DFT results

In₆Cu₂Ni (space group #164), slab: large | r2SCAN meta-GGA (remark: −1.06 eV on another face) | E_ads of COOH (r2SCAN) -0.59 eV
AgSe(100) slab (space group #63), slab: large | r2SCAN meta-GGA | E_ads of COOH (r2SCAN) -0.43 eV | E_ads of HCOO (r2SCAN) -0.09 eV | ΔE_ad(COOH) − ΔE_ad(HCOO) from DFT with r²SCAN -0.34 eV
Ga₃Ag₅Te₈(001) slab (space group #81), slab: large | r2SCAN meta-GGA | E_ads of COOH (r2SCAN) 0.02 eV | E_ads of HCOO (r2SCAN) -0.39 eV | ΔE_ad(COOH) − ΔE_ad(HCOO) from DFT with r²SCAN 0.41 eV
Ni3Au6In17Ga (space group P31m), (0001) surface, slab: large | r2SCAN meta-GGA | E_ads of COOH (r2SCAN) -0.59 eV | E_ads of HCOO (r2SCAN) -1.49 eV | ΔE_ad(COOH) − ΔE_ad(HCOO) from DFT with r²SCAN 0.9 eV
CoTe₃(001) slab (space group #58), slab: large | r2SCAN meta-GGA | E_ads of COOH (r2SCAN) -0.57 eV | E_ads of HCOO (r2SCAN) -0.80 eV | ΔE_ad(COOH) − ΔE_ad(HCOO) from DFT with r²SCAN 0.23 eV
Ga₄In₃Ni₃(111) slab (space group #229), slab: large | r2SCAN meta-GGA | E_ads of COOH (r2SCAN) -1.28 eV | E_ads of HCOO (r2SCAN) -2.14 eV | ΔE_ad(COOH) − ΔE_ad(HCOO) from DFT with r²SCAN 0.87 eV
Sn₂GaCo₃(0001) slab (space group #191), slab: large | r2SCAN meta-GGA | E_ads of COOH (r2SCAN) -1.06 eV | E_ads of HCOO (r2SCAN) -1.38 eV | ΔE_ad(COOH) − ΔE_ad(HCOO) from DFT with r²SCAN 0.32 eV
Ga₄Ag₅Te₉(001) slab (space group #5), slab: large | r2SCAN meta-GGA | E_ads of COOH (r2SCAN) -0.94 eV | E_ads of HCOO (r2SCAN) -0.71 eV | ΔE_ad(COOH) − ΔE_ad(HCOO) from DFT with r²SCAN -0.22 eV
FeCu₂S₃(100) slab (space group #62), slab: large | r2SCAN meta-GGA | E_ads of COOH (r2SCAN) -0.75 eV | E_ads of HCOO (r2SCAN) 0.16 eV | ΔE_ad(COOH) − ΔE_ad(HCOO) from DFT with r²SCAN -0.9 eV
Co₂FeP₃(031) slab (space group #62), slab: large | r2SCAN meta-GGA | E_ads of COOH (r2SCAN) -0.95 eV | E_ads of HCOO (r2SCAN) -1.13 eV | ΔE_ad(COOH) − ΔE_ad(HCOO) from DFT with r²SCAN 0.18 eV